Within HSE06 on r²SCAN geometries, an O atom (bonded to 3 Ga; 3.90 Å from the defect) at interstitial H (charge -1; as H on metal; nearest metals Ga at 1.5 Å, Ga at 1.9 Å, Ga at 2.9 Å, Ga at 3.2 Å and Ga at 3.3 Å) in amorphous Ga2O3 (remark: such values missed their lab check; a learned potential made the glass; usually not the lowest form at this charge) is found to have a quadrupole coupling C_Q of ¹⁷O of 4.68 MHz.
Substitutional Te (Te(Si)) in Si (most stable geometry for each charge state) was studied in r2SCAN meta-GGA, where its transition level above valence band (+2/+1) equals 0.39 eV, its pressure coefficient of the transition level's height above the valence band (+2/+1) equals -7 meV/GPa and its pressure coefficient of the transition level's depth below the conduction band (+2/+1) equals -10 meV/GPa. Experimentally, Si (Fd-3m) has a defect level above the valence band of 0.73 eV (for Te, double donor, Te+/Te2+ (A-center), optical threshold, approximate, photo-ESR).
Within optB88-vdW//rev-vdW-DF2, the elementary step Ta(CH3)Cl* + * → TaCl* + CH3* on Si-terminated TaSi2(10-12) (remark: the same calculation in rev-vdW-DF2 missed its lab check) is found to have an activation barrier from the adsorbed reactant of 0.48 eV.
thermal ALD of Ru on Ru(0001) from RuCl4, then chd (doses: 10 Pa for 2 s then 100 Pa for 10 s, with 5 s purges, chd: 1,3-cyclohexadiene) was studied in a mean-field microkinetic model on optB88-vdW//rev-vdW-DF2 (worse than guessing on published processes) (remark: this model missed its lab check; unlimited, CVD-like growth from an endless supply of gas, with solid C favoured), where its net Ru growth per cycle (400 °C) equals 0.72 atoms/nm².